Computed values

We ran r2SCAN on a Zn atom (bonded to 4 O; 2.51 Å from the defect) at interstitial H (charge -1; as a hydroxyl; nearest metals Zn at 2.4 Å, Zn at 2.5 Å, Ga at 2.5 Å, Zn at 2.9 Å and Zn at 3.1 Å) in a-InGaZnO<sub>4</sub> (cooling rate 270 K/ps) (remark: not checked against measurements; a learned potential made the glass; metals trap two of the electrons, and in HSE06 such forms are almost never as stable as charge +1; without the cell's charged background, about 0.2 eV higher per unit of positive charge; with the core hole its sign may differ) and found that its Zn 1s BE shift (initial state only) vs. mean Zn BE of the defect-free film is -0.07 eV and its Zn 1s BE shift (initial state only, same atom, defective minus pristine) is 0.20 eV.